1. Y₄InSnC₂ [P6̄m2, #187], Si-for-In substitution (Si_In), 1 of 4 replaced: r2SCAN (remark: doubtful) substitution energy 0.20 eV
2. NbSnS2Se2 [P-3m1], Sb substituting for Sn, 1 in 4: HSE06+D3(BJ) density of states within about 0.4 eV of the Fermi level 0.307 states/eV per atom